Calculated properties

adsorbed CH3NH2 on Al/Rh-terminated RhAl(110) | detailed balance with unit sticking on optB88-vdW//rev-vdW-DF2 (remark: the same calculation in rev-vdW-DF2 missed its lab check on binding energies) | log10 k_des(200 °C) in s⁻¹ 5.6 | log10 k_des(300 °C) in s⁻¹ 7.4 | log10 k_des(400 °C) in s⁻¹ 8.7
OH-terminated amorphous Al2O3 (7.2 OH nm⁻²), reaction O-H* + Mo(NtBu)2(NMe2)2 → O-Mo(NtBu)2(NMe2)* + HNMe2 (Mo(NtBu)2(NMe2)2 = bis(tert-butylimido)bis(dimethylamido)molybdenum) at a full inhibitor layer of ethanol (bound by EtOH + OH* → C2H5O* + H2O; 5.4 per nm²), less one molecule per cell,, simulation cell cross-section 1.11 nm² | rev-vdW-DF2//r²SCAN+rVV10 (remark: not checked against measurements; one patch of a glass that a learned potential made; the slab has a lower form) | final-state energy with products adsorbed, relative to reactants at infinite separation 0.70 eV | reaction energy including product desorption, relative to the separated reactants 1.05 eV